Calculated properties

Crystal & Space group & Case & Method & Result \\
\hline
ScZnRbTe3 & Cmcm, #63 & - & r2SCAN+rVV10 & cell volume per atom 31.7 Å^3/atom \\
Cs2HgSbBr6 & Fm-3m & (211) surface & r2SCAN+rVV10 & work function 4.64 eV \\
BiAsTeSe2 & R3m & - & optB88-vdW & D_calc 6.66 g/cm3; energy relative to competing phases 5 meV/atom \\
In5Pd2Sc4 & P2/m, #10 & (001) surface plane & r2SCAN & surface energy γ 1.15 J/m2 \\